DFT results

We ran transition-state theory on r2SCAN+rVV10 on a single Co adatom on the Al_0.75Ga_0.25 top layer of Al(111) (remark: not checked against measurements; the adatom is metastable, as it's lower once it enters or rearranges the surface; functionals disagree on its spin; the added element's arrangement is assumed; only a scale, as the barrier is under 3 kT) and found that its single-path hopping rate in the most favourable direction at 400 °C is 2.7e+11 s⁻¹.